Simulation summary

compound & space group & system & method & result \\
\hline
BaY$_{2}$MnO$_{5}$ & Immm, #71 & +1.6% [100] uniaxial strain, lateral dimensions fixed & PBEsol & mean distance to the nearest neighbour 2.213 Å; shortest distance from Y to its first shell of neighbours 2.217 Å; longest distance from Y to its first shell of neighbours 2.437 Å \\
Ca$_{2}$CuO$_{2}$Cl$_{2}$ (calcium copper oxychloride) & I4/mmm, #139 & ε$_{biax}$ = +2.4% in the (001) plane, all other strains zero & PBEsol & mean distance to the nearest neighbour 2.332 Å; shortest distance from O to its first shell of neighbours 1.961 Å; longest distance from O to its first shell of neighbours 1.961 Å \\
Cu$_{2}$CdSiO$_{4}$ & P$\bar{3}$m1, #164 & in the unit cell of Cu$_{2}$ZnSiO$_{4}$ & PBEsol & mean distance to the nearest neighbour 1.830 Å; mean distance from the Cd site to its 6 nearest neighbours 2.164 Å \\
SrTiO$_{3}$ (strontium titanate) & Pm, #6 & in the unit cell of BaTiO$_{3}$ & PBEsol & mean distance to the nearest neighbour 2.045 Å; mean distance from the Sr site to its 12 nearest neighbours 2.831 Å \\